Calculated properties

O-site N in amorphous In-Zn mixed oxide ([In]:[Zn] = 2:1), at an O site with original bond lengths of 2.09, 2.22 and 2.25 Å (In–O) and 2.47 Å (Zn–O) by DFT (r2SCAN) (remark: a learned potential made the glass; not checked against measurements, and a related check on crystals missed; one site in one model; includes a lasting rearrangement of the glass) → transition level above valence band (+1/-1) 1.04 eV
SrCd2Ga2 (space group #139), at the r2SCAN equilibrium geometry by r2SCAN + Boltzmann transport with a constant relaxation time (remark: this method missed its lab check on Hall coefficients for a constant mean free path) → ordinary weak-field Hall coefficient at 295 K (negative if electron-like) (field along a) 1.10 ×10⁻¹⁰ m³/C, ordinary weak-field Hall coefficient at 295 K (negative if electron-like) (field along c) 0.014 ×10⁻¹⁰ m³/C, ordinary weak-field Hall coefficient at 295 K (negative if electron-like) (averaged over directions) 0.741 ×10⁻¹⁰ m³/C
amorphous InGaZnO4, In atom (neighbours O at 2.06, 2.09, 2.11, 2.17 and 2.18 Å; nearest metal Ga at 2.91 Å; 2.55 Å from the defect) at interstitial H (charge +1; as a hydroxyl; nearest metals In at 2.6 Å, In at 2.6 Å, In at 2.8 Å, Ga at 3.3 Å and In at 3.3 Å) by LAK on r2SCAN geometries (remark: such values missed their lab check, which had only other elements; a learned potential made the glass) → quadrupole coupling C_Q of ¹¹⁵In 283 MHz, field-gradient asymmetry η 0.53
tetragonal rutile SnO2, oxygen–tin divacancy, charge -2, atom: Sn with 5 O at 1.93 to 2.10 Å, 2.3 Å from the defect by r2SCAN ΔSCF (remark: such values missed their lab check, which had only other elements) → core-level Sn 3d binding-energy shift (relative to the perfect crystal) -0.41 eV, initial-state part of the Sn 3d shift (relative to the perfect crystal) -0.33 eV, final-state (screening) part of the Sn 3d shift (relative to the perfect crystal) -0.08 eV
the reaction CH3CH2CHC* → CH3CHCHC* + H* on Ir(111) by rev-vdW-DF2 (remark: this method missed its lab check) → activation barrier from the adsorbed reactant 0.76 eV
reaction 1/2 [Cu(Me-amd)]2(g) + [AlCl3]2(g) + 5/2 H2(g) → CuAl2(s) + CH3CHNCH3(g) + HCN(g) + 6 HCl(g), Me-amd: N,N'-dimethylacetamidinate by ωB97M-V with measured sublimation enthalpies and rev-vdW-DF2's formation energy of the solid (remark: this method missed its lab check) → reaction enthalpy at 298 K 8.24 eV
CH2CCH adsorbed on the (111) facet of CoSi2 with Si as the terminating layer by r2SCAN+rVV10//rev-vdW-DF2 (remark: the same calculation in rev-vdW-DF2 missed its lab check) → formation energy (against CH4(g) and H2(g)) 3.70 eV
initially bare Cu(100), after adsorbing 11.8 Cl per nm², reaction HCl(g) → Cl(surface) + 1/2 H2(g), 1.01 nm² cell by rev-vdW-DF2//r2SCAN+rVV10 (remark: r2SCAN+rVV10 missed its lab check; a rebuilt layer, which a real surface needn't reach) → mean reaction energy (from zero up to this coverage) -0.73 eV
second transition state in the aqueous oxidation of the Ge-Ge bond of GeH(GeH3)(OH)-GeH3 (a cluster model of germanium) by H2O2, 3 further explicit waters, etchant at 1 mol/L, multistep oxidation; at this point: Ge-O forms, Ge-Ge breaks and O-O breaks by ωB97M-V/SMD//B3LYP-D4 → Ge-Ge Wiberg bond order (bond to the leaving group) 0.75, intrinsic atomic orbital charge on the central Ge 0.68 e, intrinsic atomic orbital charge on the leaving Ge 0.26 e
gas-phase dissociative electron attachment e⁻ + YMe2(OH) → YMe(OH)⁻ + CH3 by r2SCAN-D4//ωB97X-D3(BJ) (remark: not checked against measurements) → thermochemical threshold energy at 0 K 1.86 eV
Si-I, interstitial Ge, charge +2, atom: Si with 4 Si at 2.35 to 2.45 Å and 1 Ge at 2.50 Å, 2.5 Å from the defect by HSE06 ΔSCF on r2SCAN geometries (remark: such values missed their lab check; one k-point can split like atoms by about 0.3 eV; the frozen core may make Si's shifts 10 to 20% too large) → core-level Si 2p binding-energy shift (relative to the perfect crystal) 1.06 eV
gas-phase DEA channel Au(PH3) + e⁻ → Au⁻ + PH3 by B2GP-PLYP-D3(BJ)//ωB97X-D3(BJ) (remark: not checked against measurements) → thermochemical threshold energy at 0 K -1.23 eV